r2SCAN predicts that Sr4RhAu (P4/mmm) has a bulk modulus B of 31 GPa. r2SCAN gives Sr2PdH6 (I4/mmm, tetragonal) a bulk modulus B of 58 GPa. r2SCAN gives CaLaRh2As2 (Imm2, orthorhombic) a bulk modulus B of 103 GPa. r2SCAN gives Mg3InSn2 (Cmmm, orthorhombic) a bulk modulus B of 50 GPa.